compound & space group & case & theory & remark & result \\
\hline
4H-SiC & P63mc & P on Si's site next to interstitial H, on the hexagonal site of Si, net spin 0 μB at charge +2 and 1 μB at charge +1, in a metastable form at charge +2 & HISS & one charge is never the lowest (negative U); the pair isn't bound at some charges; one vibration describes it poorly; from an extrapolated curve; such values missed their lab check & Huang–Rhys factor on the q = +1 potential energy surface, starting from the q = +2 structure 17 \\
bare Cu(111) as against amorphous SiO$_{2}$ with 4.1 × 10¹⁴ OH/cm² & - & initial uptake of bis(cyclopentadienyl)cobalt with no inhibitor, under 10 Pa of precursor & transition-state theory on r2SCAN+rVV10 (no better than guessing on published processes) & this method missed its lab check on sticking probabilities; first steps on ideal surfaces, not a film's selectivity; one patch of a glass that a learned potential made; the slab has a lower form; this approach missed its lab check on selectivity; uptake on Cu(111) may be too high & log10 of the relative uptake rate on Cu(111) versus SiO$_{2}$ at 150 °C 2.5; log10 of the relative uptake rate on Cu(111) versus SiO$_{2}$ at 250 °C 1.6; log10 of the relative uptake rate on Cu(111) versus SiO$_{2}$ at 350 °C 1.2 \\
adsorbate-free W(110) & - & C atom (bonded to H and 2 C, and to 2 W of the surface; C-C 1.49 to 1.50 Å, C-surface W 2.23 to 2.48 Å; one of 2 alike) of intact adsorbed RuCp2, areal coverage of 0.88 per square nanometer & r2SCAN+rVV10 & partly dissociated, with a bond stretched by over 18% & bonded C–H distance 1.12 Å; height h above the top non-H atom of the adsorbate-free slab 2.0 Å \\
the reaction BOC(CH3)(CHC(CH3)(O))* → acac* + B* on Ir(211) & - & acac: acetylacetonate & rev-vdW-DF2 & - & breaking B-O bond distance at the TS 2.34 Å; absolute value of the transition-state imaginary frequency, frozen slab 67 cm^-1; q$_{Bader}$(ads) at the TS -0.07 e; change in forward activation energy on including zero-point energy -0.04 eV \\